Relaxed structures from a DFT study of Si on Al's site next to a vacancy of Al in AlN (P63mc)

They can include metastable forms and reference structures, such as a clean host or a free molecule. Learned potentials proposed many of the starting structures, and made any amorphous part.

A periodic cell (Al78N80Si, charge -1, net moment 1 μB), relaxed in HSE06:
159
Lattice="-12.4285 0 0 6.2142 -5.3817 9.9579 -1.5536 13.4542 0" pbc="T T T"
Al -12.406 1.784 0
Al -6.232 1.785 0.018
Al -10.875 4.492 0
Al -6.214 7.178 0.003
Al -3.104 7.182 -0.001
Al -7.767 9.873 0.001
Al -4.66 9.87 0
Al -6.228 12.548 0.021
Al -3.1 12.55 0.019
Al -12.421 12.578 0.056
Al -9.321 12.551 0.065
N -10.868 9.609 1.815
N -4.632 -0.908 1.912
N -1.577 -0.904 1.912
N -7.622 -0.836 1.856
N -11.056 -0.684 1.879
N -9.431 1.749 1.932
N -6.233 1.819 1.914
N -3.098 1.798 1.891
N 0.072 1.799 1.943
N -10.874 4.502 1.902
N -7.782 4.47 1.902
N -4.658 4.49 1.888
N -1.554 4.479 1.883
N -9.309 7.172 1.899
N -6.214 7.17 1.902
N -3.102 7.184 1.899
N -0.007 7.176 1.9
N -7.748 9.86 1.9
N -4.654 9.859 1.901
N -1.546 9.892 1.901
Al -7.783 0.827 2.491
Si -10.899 0.878 2.484
Al -4.675 0.888 2.473
Al -1.552 0.883 2.48
Al -9.34 3.585 2.494
Al -6.213 3.591 2.488
Al -3.11 3.586 2.477
Al 0.006 3.616 2.489
Al -10.871 6.297 2.492
Al -7.766 6.269 2.49
Al -4.655 6.28 2.481
Al -1.557 6.274 2.481
Al -9.266 8.967 2.525
Al -6.206 8.97 2.493
Al -3.099 8.983 2.49
Al -0.041 8.968 2.528
Al -7.789 11.678 2.49
Al -4.662 11.656 2.499
Al -1.536 11.703 2.497
N 1.544 0.91 4.28
N -6.199 -1.8 4.402
N -3.105 -1.796 4.4
N -0.01 -1.791 4.395
N -7.773 0.902 4.393
N -4.661 0.897 4.383
N -1.553 0.899 4.382
N -9.326 3.587 4.388
N -6.212 3.596 4.39
N -3.108 3.59 4.381
N 0 3.598 4.385
N -7.768 6.275 4.388
N -4.657 6.28 4.381
N -1.554 6.277 4.382
N 1.556 6.283 4.392
N -9.311 8.96 4.405
N -6.211 8.967 4.394
N -3.101 8.973 4.389
N -0.006 8.963 4.405
N -9.322 -1.817 4.686
Al -7.785 -0.92 4.958
Al -4.664 -0.9 4.978
Al -1.553 -0.9 4.981
Al 1.575 -0.925 4.95
Al -9.314 1.787 4.961
Al -6.219 1.79 4.965
Al -3.112 1.793 4.967
Al -0.009 1.802 4.959
Al -7.767 4.484 4.977
Al -4.66 4.49 4.976
Al -1.557 4.488 4.973
Al 1.554 4.491 4.981
Al -9.317 7.176 4.992
Al -6.212 7.174 4.975
Al -3.106 7.18 4.976
Al -0.002 7.176 4.987
Al -7.768 9.875 4.989
Al -4.657 9.867 4.98
Al -1.548 9.876 4.99
Al 1.557 9.874 5.006
N -6.215 -3.59 6.889
N -3.105 -3.588 6.876
N 0.001 -3.588 6.889
N 3.107 -3.647 6.928
N -7.726 -0.875 6.903
N -4.652 -0.895 6.888
N -1.562 -0.895 6.884
N 1.51 -0.86 6.884
N -6.209 1.801 6.87
N -3.105 1.794 6.869
N 0.003 1.8 6.858
N 3.095 1.792 6.863
N -7.77 4.484 6.874
N -4.657 4.492 6.877
N -1.552 4.482 6.865
N 1.554 4.486 6.878
N -9.314 7.165 6.89
N -6.213 7.172 6.87
N -3.107 7.177 6.872
N -0.004 7.165 6.881
Al 3.106 -1.793 7.339
Al -6.21 -1.791 7.474
Al -3.108 -1.797 7.472
Al -0.003 -1.788 7.472
Al -7.763 0.898 7.46
Al -4.661 0.899 7.463
Al -1.552 0.897 7.461
Al 1.546 0.901 7.478
Al -6.214 3.589 7.455
Al -3.102 3.588 7.455
Al -0.001 3.591 7.463
Al 3.107 3.587 7.464
Al -7.759 6.277 7.48
Al -4.66 6.29 7.479
Al -1.558 6.275 7.472
Al 1.553 6.281 7.478
Al -6.213 8.967 7.459
Al -3.108 8.969 7.477
Al -0.006 8.957 7.49
Al 3.113 8.959 7.492
N -4.657 -4.478 9.341
N 3.103 -1.793 9.32
N -6.216 3.591 9.349
N -3.098 3.589 9.347
N -1.57 -4.477 9.366
N 1.539 -4.493 9.39
N 4.677 -4.487 9.399
N -6.207 -1.8 9.385
N -3.11 -1.798 9.383
N -0.006 -1.797 9.373
N -4.66 0.904 9.368
N -1.552 0.898 9.365
N 1.554 0.907 9.375
N 4.661 0.908 9.367
N 0.003 3.585 9.363
N 3.111 3.592 9.366
N -7.758 6.28 9.373
N -4.67 6.29 9.373
N -1.552 6.267 9.351
N 1.555 6.28 9.372
Al -3.122 -3.603 9.947
Al 3.103 -3.58 9.934
Al 1.561 -0.904 9.932
Al 4.648 -0.902 9.922
Al -4.656 4.504 9.908
Al -1.553 -0.9 9.956
Al -6.215 1.805 9.954
Al -3.105 1.804 9.955
Al 4.669 4.494 9.956
